vdW-DF3-opt1 run on Si3Ti5 (#140), Sn-on-Si substitution (10-fold site), 1 out of 12 finished: density of states within about 0.4 eV of the Fermi energy = 1.097 states/eV per atom
HSE06 run on Pd18Tl2In25 (Cm), middle pair finished: density of states within about 0.4 eV of the Fermi energy = 0.229 states/eV per atom
HSE06 run on Co2RhW3 (#2) finished: density of states within about 0.4 eV of the Fermi energy = 0.622 states/eV per atom
r²SCAN+SOC run on rock-salt CTa, Al-on-Ta substitution, dopant: Al, 6.25% finished: density of states within about 0.4 eV of the Fermi energy = 0.311 states/eV per atom
PBEsol run on BaVO2H (Pmmm), N substituting for O, 1 in 12 finished: density of states within about 0.4 eV of the Fermi energy = 0.397 states/eV per atom, spin polarization near the Fermi level = 49.16 %, net spin magnetization integrated over the cell = 10.22 μ_B, largest atomic spin magnetic moment = 1.420 μ_B
r2SCAN run on NPdTi2 (#194), neutral vacancy on the Ti sublattice, 32 atoms per supercell finished: density of states within about 0.4 eV of the Fermi energy = 0.708 states/eV per atom
LDA run on Sb4Se3 (#166) finished: density of states within about 0.4 eV of the Fermi energy = 0.116 states/eV per atom
PBEsol run on CoSi4 (#152), Ni-on-Co substitution, 1 out of 6 finished: density of states within about 0.4 eV of the Fermi energy = 0.247 states/eV per atom
r²SCAN+SOC run on Au6Cu5 (#71) finished: density of states within about 0.4 eV of the Fermi energy = 0.280 states/eV per atom
HSE06 run on Ni3InSnS2 (R-3m), neutral In vacancy, 28-atom cell finished: density of states within about 0.4 eV of the Fermi energy = 0.315 states/eV per atom
PBEsol+D3(BJ) run on Cu5Ge (#155), Zn-on-Ge substitution, 1 out of 4 finished: density of states within about 0.4 eV of the Fermi energy = 0.270 states/eV per atom
LDA run on Pt2SiSr (#153), La-on-Sr substitution, 1 out of 9 finished: density of states within about 0.4 eV of the Fermi energy = 0.396 states/eV per atom
r2SCAN run on AlAsGa4Sb4 (#160), Cd-on-Al substitution, 1 out of 4 finished: density of states within about 0.4 eV of the Fermi energy = 0.129 states/eV per atom
PBEsol run on Al2NTi6 (#164), Ge-on-Al substitution, 1 out of 6 finished: density of states within about 0.4 eV of the Fermi energy = 0.988 states/eV per atom
r²SCAN+SOC run on S2SiTe3Y6 (#12), neutral Si antisite on the Te site (site 2 of 2), 36 atoms per supercell finished: density of states within about 0.4 eV of the Fermi energy = 0.350 states/eV per atom
PBEsol run on CLaMo2Si2 (#123), Al-on-Si substitution, 1 out of 8 finished: density of states within about 0.4 eV of the Fermi energy = 0.510 states/eV per atom
vdW-DF3-opt2 run on Al2I2La3 (#2), Si-on-Al substitution (3-fold site), 1 out of 8 finished: density of states within about 0.4 eV of the Fermi energy = 0.669 states/eV per atom
PBEsol run on Ag2AuS4V (#121), neutral vanadium antisite on the Au site, 32 atoms per supercell finished: density of states within about 0.4 eV of the Fermi energy = 0.348 states/eV per atom, spin polarization near the Fermi level = 59.51 %, net spin magnetization integrated over the cell = 3.865 μ_B, largest atomic spin magnetic moment = 1.790 μ_B
SG4 run on GeNbSi3Ti3 (#6), neutral vacancy on the Nb sublattice, 32 atoms per supercell (remark: doubtful: the cell, or its vacuum, may be too small for this result) finished: density of states within about 0.4 eV of the Fermi energy = 0.555 states/eV per atom
PBEsol run on B2CNi2Yb (#139) (remark: doubtful: the average over energy may be far from the value at the Fermi level itself, and can even change the other way) finished: density of states within about 0.4 eV of the Fermi energy = 1.665 states/eV per atom
r²SCAN+rVV10+SOC run on GaNTi2 (#194) finished: density of states within about 0.4 eV of the Fermi energy = 0.407 states/eV per atom
r2SCAN run on IrMn2Si (#216), Ge-on-Si substitution, 1 out of 8 finished: density of states within about 0.4 eV of the Fermi energy = 0.655 states/eV per atom, spin polarization near the Fermi level = -16.94 %, net spin magnetization integrated over the cell = 56.09 μ_B, largest atomic spin magnetic moment = 3.894 μ_B
TM run on Al11Re4 (#2) finished: density of states within about 0.4 eV of the Fermi energy = 0.220 states/eV per atom
r2SCAN run on γ-MoC (P-6m2), Ta substituting for Mo, 1 in 18 finished: density of states within about 0.4 eV of the Fermi energy = 0.237 states/eV per atom
PBEsol run on Cu8Ru3 (#12), Ag-on-Ru substitution (next to 11 Cu and 1 Ru), 1 out of 9 finished: density of states within about 0.4 eV of the Fermi energy = 0.968 states/eV per atom
PBEsol run on Cu4Zn3 (#148) finished: density of states within about 0.4 eV of the Fermi energy = 0.276 states/eV per atom
HSE06 run on Ag4Al3 (R3m) (remark: doubtful) finished: density of states within about 0.4 eV of the Fermi energy = 0.215 states/eV per atom
r2SCAN run on Ca4In3Mg (#166), Hg-on-In substitution (14-fold site), 1 out of 12 finished: density of states within about 0.4 eV of the Fermi energy = 0.461 states/eV per atom
PBEsol run on AlO4W (#65), Sn-on-W substitution, 1 out of 4 finished: density of states within about 0.4 eV of the Fermi energy = 0.016 states/eV per atom
HSE06+D3(BJ) run on Zr4S5SeTe2 (Pm) (remark: doubtful: the average over energy may be far from the value at the Fermi level itself, and can even change the other way) finished: density of states within about 0.4 eV of the Fermi energy = 0.071 states/eV per atom
HSE06 run on Ta2MoMn (P4/mmm), Nb substituting for Ta, 1 in 16 finished: density of states within about 0.4 eV of the Fermi energy = 0.542 states/eV per atom
r²SCAN+rVV10 run on GaPtV (#63) finished: density of states within about 0.4 eV of the Fermi energy = 0.590 states/eV per atom, largest atomic spin magnetic moment = 1.922 μ_B